amorphous InGaZnO4 with a low mass density of 5.24 g cm⁻³, O atom (bonded to 2 Ga and 1 Zn; to 1 In and 2 Ga without the defect; 2.89 Å from the defect) at interstitial H (charge -1; as a hydroxyl; nearest metals Zn at 2.5 Å, In at 2.5 Å, In at 2.6 Å, Zn at 2.6 Å and In at 3.6 Å) | HSE06 on r2SCAN geometries (remark: such values missed their lab check; a learned potential made the glass; metals trap two of the electrons, and in HSE06 such forms are almost never as stable as charge +1; includes a lasting rearrangement of the glass) | quadrupole coupling C_Q of ¹⁷O 5.54 MHz